Simulation summary

Experimentally, AuAl (phase not stated) has a formation enthalpy of -18.5 kcal/mol, or -0.401 eV/atom (298 K). With DFT (PBEsol), we obtain for AuAl (Pnma) a heat of formation of -0.43 eV per atom.

Calculations on the Hf(Pt) defect (site 1 of 3) in platinous sulfide (P4_2/m) (substituted fraction x = 1/16) with DFT (PBEsol) yield a calculated gap between the highest occupied and lowest unoccupied levels of 0.000 eV.

With DFT (r2SCAN), we obtain for AgHg2InS4 (Cm) (remark: doubtful: the gap is so narrow that the bands may be crossed or inverted) a calculated energy band gap of 0.06 eV.

Calculations on the neutral v(Pd) defect in Co2PdNi (I-4m2) (pure-element reservoirs, 32-atom supercell) with DFT (r2SCAN) yield a defect formation enthalpy ΔHf of 1.79 eV.